Calculated properties

CsCaH2F (#123) by r²SCAN+D3(BJ)-ATM → lowest optical-branch frequency at the BZ center (negative for an imaginary mode) 99.26 cm⁻¹, ε∞ (isotropic average) 2.915, static refractive index n(0) averaged over directions 1.707, optical anisotropy Δn (ne − no) -0.007